Simulation summary

Calculations on Rh3 Y7 (No. 186) with Meep, on r2SCAN yield a wire-grid extinction ratio at 365 nm of 27.1 dB and a wire-grid transmittance at 365 nm of 67 %.
Calculations on Cd9 Pd2 Sr1 (No. 141) with Meep, on r2SCAN yield a wire-grid extinction ratio at 365 nm of 21.5 dB and a wire-grid transmittance at 365 nm of 67 %.